| formula | space group | functional | transverse elastic wave velocity in the polycrystal [km s⁻¹] | Debye temperature from elastic constants [K] |
|---|---|---|---|---|
| tetragonal MnFr$_2$I$_2$Cl$_4$ | I4/mmm | GGA-PBEsol | 1.139 | 118.6 |
| orthorhombic SnCd$_2$Se$_2$S$_2$ | Fmm2 | PET-OMat-S (machine-learned potential) | 1.697 | 182.1 |
| tetragonal CdFrICl$_2$ | P4/mmm | LDA+SOC | 1.649 | 174.5 |
| cubic ordered Hf$_{0.75}$Zr$_{0.25}$IrAs | P$\bar{4}$3m | BEEF-vdW | 2.154 | 267.9 |